Simulation summary

With r²SCAN+rVV10, we obtain for the (010) surface of K2MnS2 (Ibam) (ending in K over S, from the bulk band edges) an ionization energy of 3.3 eV.

With DFT-HSE06, we obtain for a KMnHP₃O₁₀(10-1) slab (C2/c) (terminated by O (out of PO), with P (out of PO) and 2 O beneath, from the bulk band edges) an electron affinity of 6.1 eV.

Calculations on a LaRhSn(0001) slab (P-62m) (La₃Rh-terminated, with Rh₂Sn₃ beneath and, on the other side, Rh₂Sn₃-terminated, with La₃Rh beneath) with DFT-r2SCAN yield a mean surface energy of 1.46 J/m² and a mean tensile surface stress averaged over directions of 1.2 N/m.

Calculations on As incorporated on the Si sublattice complexed with P incorporated on the Ge sublattice in zinc-blende SiGe (compositionally ordered alloy) with DFT-HSE06 (remark: As_Si–P_Ge(+2) can rearrange into a lower defect; As_Si–P_Ge can rearrange into a lower defect) yield a net spin moment (charge +2) of 0 μB.

With DFT-r2SCAN, we obtain for a double perovskite Ba₂CaMoO₆(100) slab (O-terminated, with 2 Ba beneath and, on the other side, CaMoO₄-terminated, with O beneath) a mean surface energy of 0.99 J/m², a filled surface states above valence top of 0.97 eV and a mean tensile surface stress averaged over directions of 1.4 N/m.

Calculations on a Ca₂Ir₂Si(001) slab (C2/c) (terminated by a half-occupied layer of Si, with Ca beneath) with DFT-r2SCAN yield a surface energy of 1.4 J/m2.

Calculations on a Ni₂Te₃O₈(110) slab (C2/c) (O-terminated, with Ni beneath) with r²SCAN+U yield an outer atoms move out from slab middle (O) of 0.02 Å.

With DFT-r2SCAN, we obtain for a Ti₂MoC₃(010) slab (Pnma) (Ti₂MoC₃-terminated, with Ti₂MoC₃ beneath) a work function of 3.9 eV.